At the HSE06 level, K2SnSe3 in P-1 shows a computed energy gap of 2.60 eV.
At the r²SCAN level, Pd5Al2Si in Pbam shows a computed energy gap of 0.00 eV.
According to DD-r2SCANH with spin-orbit coupling, monoclinic La$_2$C$_3$N$_6$ in C2/m has a computed energy gap of 4.63 eV.
At the HSE06 level, Ga5As3Te3 in Pc shows a computed energy gap of 0.69 eV.
According to r2SCAN+U, triclinic CoCu$_{16}$Sr$_7$O$_{24}$ in P1 has a computed energy gap of 1.45 eV.
According to r²SCAN, Ta2V3C4 in C2/m has a computed energy gap of 0.00 eV.
At the HSE06 level, hexagonal InHf$_2$N in P6$_3$/mmc shows a computed energy gap of 0.00 eV.
According to HSE06, OsSi4P4 in P1 has a computed energy gap of 2.10 eV.